iron orthovanadate in P3_121, no. 152
functional: DFT-r2SCAN
calculated density: 2.89 g/cm^3
cohesive energy: 5.58 eV atom⁻¹
expt.: FeVO4 (phase not stated): density 3.65 g/cm³ (crystalline phase)

KInTe2 in I-42d
functional: r2SCAN+rVV10
calculated density: 4.36 g/cm^3
energy relative to the most stable decomposition products: 76 meV per atom
cohesive energy: 2.95 eV atom⁻¹

Tl2O2F in C2/m, no. 12
functional: r2SCAN+rVV10
calculated density: 8.39 g/cm^3
cohesive energy: 3.36 eV atom⁻¹

BaSbO3 in R-3, no. 148
functional: DFT-r2SCAN
calculated density: 6.68 g/cm^3
cohesive energy: 4.82 eV atom⁻¹